DFT results

amorphous oxide with a metal composition of In:Ga:Zn = 4:2:3, O atom (bonded to 2 In and 1 Ga at 1.88 to 2.22 Å), quenched sample no. 5, free of defects
functional: HSE06 on r2SCAN geometries
remark: such values missed their lab check; a learned potential made the glass
oxygen-17 quadrupolar coupling C_Q: 5.45 MHz

underdense amorphous InGaZnO4 of density 4.75 g/cm³, O atom (bonded to 1 In and 3 Zn; 3.47 Å from the defect) at interstitial H (charge +1; as a hydroxyl; nearest metals Ga at 2.5 Å, In at 2.8 Å, In at 2.9 Å, In at 3.0 Å and In at 3.0 Å)
functional: DFT-r2SCAN
remark: such values missed their lab check; a learned potential made the glass; includes a lasting rearrangement of the glass
oxygen-17 quadrupolar coupling C_Q: -1.10 MHz
ηQ: 0.28

amorphous In-Ga oxide (In:Ga = 3:1), O atom (bonded to 4 In; 3.22 Å from the defect) at an O vacancy holding one H (charge -1; as H on metal; the missing O was bonded to 3 In and 1 Ga; nearest metals Ga at 1.6 Å, In at 2.3 Å, In at 2.6 Å, In at 3.0 Å and In at 3.6 Å)
functional: DFT-r2SCAN
remark: such values missed their lab check; a learned potential made the glass; it may ionize in a larger cell; metals trap two of the electrons, and in HSE06 such forms are almost never as stable as charge +1
oxygen-17 quadrupolar coupling C_Q: -2.32 MHz
ηQ: 0.81

amorphous oxide with a metal composition of In:Ga:Zn = 5:1:6, O atom (bonded to 2 In and 2 Zn at 1.94 to 2.23 Å), quenched sample no. 2, free of defects
functional: HSE06 on r2SCAN geometries
remark: such values missed their lab check; a learned potential made the glass
oxygen-17 quadrupolar coupling C_Q: 2.78 MHz

amorphous oxide with a metal composition of In:Ga:Zn = 2:1:1, O atom (bonded to 1 In, 1 Ga and 2 Zn; 2.97 Å from the defect) at an O vacancy holding one H (charge +1; as H on metal; the missing O was bonded to 1 Ga and 2 Zn; nearest metals Ga at 1.9 Å, Zn at 2.0 Å, Zn at 2.8 Å, Zn at 3.0 Å and Zn at 3.3 Å)
functional: LAK on r2SCAN geometries
remark: such values missed their lab check; a learned potential made the glass; the sign means little, as η is near 1
oxygen-17 quadrupolar coupling C_Q: -2.44 MHz

amorphous oxide with a metal composition of In:Ga:Zn = 4:1:1, O atom (bonded to 3 In and 1 Ga; 3.60 Å from the defect) at an O vacancy (charge +2; the missing O was bonded to 3 In and 1 Zn; nearest metals Zn at 2.1 Å, In at 2.4 Å, In at 2.7 Å, In at 2.8 Å and Ga at 3.2 Å)
functional: LAK on r2SCAN geometries
remark: such values missed their lab check; a learned potential made the glass; includes a lasting rearrangement of the glass
oxygen-17 quadrupolar coupling C_Q: 2.51 MHz

amorphous-phase In2O3, O atom (bonded to 3 In; 3.28 Å from the defect) at an O vacancy (charge +2; the missing O was bonded to 3 In; nearest metals In at 2.4 Å, In at 2.6 Å, In at 2.8 Å, In at 3.8 Å and In at 3.9 Å)
functional: DFT-r2SCAN
remark: such values missed their lab check; a learned potential made the glass
oxygen-17 quadrupolar coupling C_Q: 2.51 MHz
ηQ: 0.63

amorphous oxide with a metal composition of In:Ga:Zn = 10:1:1, O atom (neighbours In at 2.11 Å (which has 5 O), In at 2.12 Å (6 O), In at 2.14 Å (6 O); 2.59 Å from the defect) at interstitial H (charge -1; as H on metal; nearest metals Zn at 1.8 Å, In at 2.0 Å, In at 2.1 Å, Zn at 3.2 Å and In at 3.3 Å)
functional: HSE06 on r2SCAN geometries
remark: such values missed their lab check; a learned potential made the glass; usually not the lowest form at this charge
oxygen-17 quadrupolar coupling C_Q: 3.26 MHz
ηQ: 0.69

amorphous oxide with a metal composition of In:Ga:Zn = 3:2:1, O atom (bonded to 1 In and 2 Ga; 3.53 Å from the defect) at an O vacancy (charge +2; the missing O was bonded to 2 In, 1 Ga and 1 Zn; nearest metals Zn at 2.5 Å, In at 2.8 Å, Ga at 2.8 Å, In at 3.3 Å and In at 3.5 Å)
functional: LAK on r2SCAN geometries
remark: such values missed their lab check; a learned potential made the glass; includes a lasting rearrangement of the glass
oxygen-17 quadrupolar coupling C_Q: 4.86 MHz

amorphous In-Zn mixed oxide with a molar In-to-Zn ratio of 2:1, O atom (bonded to 3 In and 1 Zn at 2.05 to 2.28 Å), quenched sample no. 1, free of defects
functional: r2SCAN with semicore states
remark: such values missed their lab check; a learned potential made the glass
oxygen-17 quadrupolar coupling C_Q: -3.52 MHz

amorphous Ga-Zn oxide (Ga:Zn = 2:1), O atom (bonded to 2 Ga and 1 Zn at 1.80 to 1.93 Å), defect-free, quenched sample 2
functional: HSE06 on r2SCAN geometries
remark: such values missed their lab check; a learned potential made the glass
oxygen-17 quadrupolar coupling C_Q: 5.61 MHz

amorphous In-Zn mixed oxide with a molar In-to-Zn ratio of 1:3, O atom (bonded to 1 In and 3 Zn; 3.85 Å from the defect) at an O vacancy (charge +2; the missing O was bonded to 2 In and 1 Zn; nearest metals In at 2.3 Å, Zn at 2.3 Å, In at 2.7 Å, Zn at 2.8 Å and Zn at 2.9 Å)
functional: LAK on r2SCAN geometries
remark: such values missed their lab check; a learned potential made the glass
oxygen-17 quadrupolar coupling C_Q: 3.00 MHz

amorphous In-Ga oxide (In:Ga = 1:5), O atom (of a hydroxyl; neighbours Ga at 1.97 Å (which has 6 O), In at 2.21 Å (5 O), In at 2.63 Å (5 O); H at 0.992 Å; 0.99 Å from the defect) at interstitial H (charge -1; as a hydroxyl; nearest metals Ga at 2.4 Å, Ga at 2.4 Å, In at 2.5 Å, In at 2.6 Å and Ga at 3.0 Å)
functional: HSE06 on r2SCAN geometries
remark: such values missed their lab check; a learned potential made the glass; metals trap two of the electrons, and in HSE06 such forms are almost never as stable as charge +1
oxygen-17 quadrupolar coupling C_Q: -3.92 MHz
ηQ: 0.50

amorphous oxide with a metal composition of In:Ga:Zn = 1:1:4, O atom (bonded to 2 In and 2 Zn at 1.99 to 2.17 Å), quenched sample no. 4, free of defects
functional: r2SCAN with semicore states
remark: such values missed their lab check; a learned potential made the glass
oxygen-17 quadrupolar coupling C_Q: 2.36 MHz

amorphous oxide with a metal composition of In:Ga:Zn = 2:1:2, O atom (bonded to 1 In, 1 Ga and 1 Zn at 1.85 to 2.17 Å), quenched sample no. 3, free of defects
functional: LAK on r2SCAN geometries
remark: such values missed their lab check; a learned potential made the glass
oxygen-17 quadrupolar coupling C_Q: 4.33 MHz

amorphous oxide with a metal composition of In:Ga:Zn = 3:1:1, O atom (bonded to 2 In, 1 Ga and 1 Zn; 3.42 Å from the defect) at an O vacancy holding one H (charge +1; as H on metal; the missing O was bonded to 2 In and 2 Zn; nearest metals Zn at 1.8 Å, In at 2.2 Å, Zn at 2.6 Å, In at 3.1 Å and Ga at 3.1 Å)
functional: LAK on r2SCAN geometries
remark: such values missed their lab check; a learned potential made the glass
oxygen-17 quadrupolar coupling C_Q: -2.33 MHz